crystal, space group, method, result
Fe-Ag-Zn compound FeAgZn4, P4/mmm, r²SCAN, iron site moment 2.90 μB
sodium lithium plutonium chloride NaLi2PuCl8, P-1, r2SCAN+rVV10, plutonium site moment 3.20 μB
Hf2MnPd9, P4/mmm, r²SCAN, manganese site moment 4.25 μB
barium strontium arsenide Ba2Sr3As3, P63/mcm, r2SCAN+rVV10, strontium site moment 0.05 μB